First-principles data

Task: estimate the r2SCAN result for the (0001) facet of TeO2 (P-3m1, #164).
Answer: work function 5.95 eV

Task: estimate the r2SCAN result for the (10-10) facet of CrNiSb2 (P-3m1, #164).
Answer: work function 4.72 eV

Task: estimate the r2SCAN result for the (001) facet of Co5Pt2 (C2/m, #12).
Answer: work function 4.55 eV

Task: estimate the r2SCAN result for the (021) facet of TbReCo (Cmcm, #63).
Answer: work function 3.02 eV

Task: estimate the r2SCAN result for the (310) facet of HfTaCo (P4/mbm, #127) (no spin).
Answer: work function 4.00 eV

Q: What does r2SCAN give for the (121) surface of ZrW2N4 (Pnnm)?
A: The work function is 4.11 eV.

Q: What does PBEsol give for the (311) facet of ScTiOs2 (Fm-3m, #225)?
A: The work function is 3.56 eV.

Q: What does r2SCAN give for the (10-12) facet of ScTaN2 (P63/mmc, #194)?
A: The work function is 3.96 eV.